Calculated properties

α-cristobalite SiO2(101) with 4.9 single silanols per nm², etch step (*O)2(*S)SiF + H2O(g) → (*O)2SiF(OH) + *SH (H2O breaking the Si-S back bond; S in place of one of the site's O neighbours), 1.63 nm² cell by r2SCAN+rVV10 (remark: this method missed its lab check on barriers) → intrinsic activation barrier (referenced to the adsorbed reactants) 1.60 eV, transition state energy ETS referenced to the free reactants 0.97 eV, reverse activation energy 0.70 eV
Si(111) capped by a monolayer of F, one on each topmost Si, etch step (*Si)2SiF2 → the surface without it + SiF2(g) (SiF2 leaving; once the site has reacted with 1 F2), 1.15 nm² supercell by HSE06-D3(BJ)//r2SCAN+rVV10 (remark: r2SCAN+rVV10 missed its lab check on barriers; a lower path may exist; an adsorbed atom starts beneath the surface) → reaction barrier 2.41 eV
amorphous-phase Al₂O₃, reaction Al-O + H2O → Al-OH + H-O of one molecule with one Al-O bond, one representative bond, d(Al–O) = 1.78 Å, forming ∠Al–O–Al = 129° and 136°, attacked Al bound to 5 O, leaving O to 3 Al by rev-vdW-DF2 on r2SCAN+rVV10 geometries (remark: barely checked against measurements; a learned potential made the glass; other bonds change too; probably about 0.2 eV too low, to judge by coupled cluster on molecules; the search is unsure in glasses with a metal; includes the molecule's move from another atom, where it may react more easily; the attacked bond doesn't fully break; a higher saddle may lie on the way) → ETS − E(lowest state of the molecule beside the bond) 1.65 eV
chlorine-terminated Si(001)-2×1 surface, reaction GeH4(g) + Cl* → H* + GeH3Cl(g) (exchange with a surface group; the two bonds swap partners) at a surface Ge atom next to Si, 2.36 nm² supercell by rev-vdW-DF2//r2SCAN+rVV10 (remark: not checked against measurements) → transition-state energy relative to the adsorbed state 1.29 eV, relative energy of the transition state (zero = separated reactants) 1.16 eV, energy barrier of the reverse surface reaction, from adsorbed products 1.06 eV, maximum uphill energy along the full pathway through desorption, from any state to any later one 1.29 eV
amorphous HfO₂ slab with an areal density of 6.7 OH per nm², etch step HF(g) → F (on 1 Hf) + H (on 1 O) (HF splitting its H-F bond, starting over Hf and O), 1.19 nm² supercell by ωB97M-V//r2SCAN+rVV10 (remark: not checked against measurements; one patch of a glass that a learned potential made) → ΔE‡ relative to the adsorbed state 0.23 eV, apparent activation barrier relative to the separated reactants -0.56 eV, reverse activation energy 0.44 eV
monoclinic ZrO₂(-111) ALD starting surface with 4.5 bridging hydroxyls (OH) per nm², reaction O-Zr(C5H5)(NMe2)2* → O-Zr(C5H5)(NMeCH2)* + HNMe2 (hydrogen transfer between ligands; following O-H* + ZrCp(NMe2)3 → O-Zr(C5H5)(NMe2)2* + HNMe2; the grafted Zr is bonded to two O of the surface), 1.33 nm² supercell by ωB97M-V//r2SCAN+rVV10 (remark: not checked against measurements) → energy barrier 2.24 eV, energy barrier of the reverse surface reaction, from adsorbed products 0.46 eV, maximum uphill energy along the full pathway through desorption, from any state to any later one 2.47 eV
amorphous Ta2O5 with 4.7 OH per nm², reaction Mo(cht)(CO)3 → Mo(cht)(CO)2* + CO (Mo(cht)(CO)3 = tricarbonyl(cycloheptatriene)molybdenum), 1.27 nm² cell by optB88-vdW//r2SCAN+rVV10 (remark: r2SCAN+rVV10 missed its lab check on barriers; one patch of a glass that a learned potential made; other bonds change too; the slab has a lower form) → ΔE‡ (from the adsorbed state) 1.60 eV, ΔETS (vs. separated reactants) 0.06 eV
4H-polytype SiC, (0001) surface with bilayer steps, remaining dangling bonds terminated by H, reaction SiCl2(g) → SiCl2* (addition to dangling bonds; the Si atom bridges the two sites) at two neighbouring atoms of a step's edge (bare C and bare C), 2.62 nm² supercell by rev-vdW-DF2//r2SCAN+rVV10 (remark: r2SCAN+rVV10 missed its lab check on barriers; a lower path may exist; a spin crossing wasn't calculated; other bonds change too) → transition-state energy relative to the adsorbed state 0.02 eV, relative energy of the transition state (zero = separated reactants) -2.30 eV, reverse activation energy 0.29 eV
Ge(111) capped by a monolayer of Cl, one on each topmost Ge, etch step (*Ge)2GeCl2 → the surface without it + GeCl2(g) (GeCl2 leaving; once the site has reacted with 1 HCl), 1.25 nm² supercell by rev-vdW-DF2//r2SCAN+rVV10 (remark: r2SCAN+rVV10 missed its lab check on barriers; includes the strain of a crowded layer) → reaction barrier 0.38 eV, transition-state energy relative to the adsorbed products 0.31 eV, effective activation energy Ea,eff (largest uphill climb from any state to a later one, desorption included) 0.51 eV
amorphous Si3N4 with 4.3 NH2 and 4.3 NH per nm², reaction N-H* + Si2H6 → N-SiH2(SiH3)* + H2, 1.16 nm² cell by optB88-vdW//r2SCAN+rVV10 (remark: r2SCAN+rVV10 missed its lab check on barriers; a lower path may exist; its edge-sharing tetrahedra may be unusually reactive; one patch of a glass that a learned potential made; the slab has a lower form) → ΔE‡ (from the adsorbed state) 1.44 eV, ΔETS (vs. separated reactants) 0.84 eV
bare TiN(100), reaction SiMe3(OMe) → C4H11OSi* + H* (by C-H scission, on the surface's metal atoms; SiMe3(OMe) = methoxytrimethylsilane), 1.16 nm² cell by optB88-vdW//r2SCAN+rVV10 (remark: r2SCAN+rVV10 missed its lab check on barriers) → ΔE‡ (from the adsorbed state) 1.56 eV, ΔETS (vs. separated reactants) 0.57 eV
bare copper (100) facet, etch step NF3(g) → F (on 2 Cu) + NF2 (on 3 Cu) (NF3 breaking its N-F bond), 1.01 nm² supercell by rev-vdW-DF2//r2SCAN+rVV10 (remark: not checked against measurements) → ΔE‡ relative to the adsorbed state 0.13 eV, apparent activation barrier relative to the separated reactants 0.02 eV, reverse activation energy 2.07 eV, overall barrier height, max(Ej − Ei) for state j after state i 0.13 eV
clean AlN(0001)-2×2 with Al adatoms, reaction SiH4(g) → SiH3* + H* (dissociative adsorption; SiH3 goes to the Al adatom and H to the Al rest atom) at an adatom and the nearest rest atom (bare Al and bare Al), 1.00 nm² cell by HSE06-D3(BJ)//r2SCAN+rVV10 (remark: r2SCAN+rVV10 missed its lab check on barriers; other bonds change too) → activation barrier (from an intermediate) 0.43 eV, transition state energy ETS referenced to the non-interacting reactants -0.57 eV